First-principles data

[DFT (r2SCAN)] InGaZnO4 with an amorphous structure, Zn atom (bonded to 4 O at 1.97 to 2.00 Å), quenched, defect-free, sample ID 2 (remark: such values missed their lab check; a learned potential made the glass; the sign means little, as η is near 1): ⁶⁷Zn quadrupole coupling constant (C_Q) = 9.0 MHz, quadrupole asymmetry parameter η = 1